Simulation summary

Q: What does PBE+D3(BJ) give for NaP₂BiSe₆ (P2₁)?
A: The reciprocal of the direction-averaged inverse hole effective mass is 1.307 m₀.

Q: What does HSE06+D3(BJ) give for InGa₃Se₄ (P3m1) (+2% biaxial (0001) strain at constant perpendicular cell length)?
A: The calculated direct band gap is 1.004 eV.

Q: What does optB88-vdW give for an isolated sheet of MoO₂Br₂ (biaxially strained in plane by +1%)?
A: The electron affinity χ is 5.8 eV.

Q: What does DFT-LDA give for Janus SnSSe?
A: The reciprocal of the direction-averaged inverse hole effective mass is 0.611 m₀, the GH is 23.21 GPa, the VRH Young's modulus is 58.32 GPa, the elastic stiffness coefficient c11 is 126.2 GPa and the elastic stiffness coefficient c12 is 34.94 GPa.

Q: What does rVV10 give for Hf2CH (R-3m)?
A: The density of states N(E) averaged over approximately EF ± 0.2 eV is 0.520 states/eV per atom and the mean Fermi speed is 4.176 10⁵ m/s.

Task: estimate the HSE06 hybrid DFT result for YScIn₂N₄ (Cm) (+3% [001]/[010] shear strain).
Answer: calculated band gap 2.1 eV

Q: What does PBE0@PBE give for SnBi2Sb2Te7 (P3m1) (+0.8% biaxial strain in the (0001) plane) (remark: doubtful: the step to a band edge, which was taken from another method's bands, may not hold here)?
A: The calculated band gap is 0.7 eV.

Q: What does PET-OMat-S (machine-learned potential) give for SrInVO₄ (I4mm)?
A: The atomic volume is 13 Å³/atom.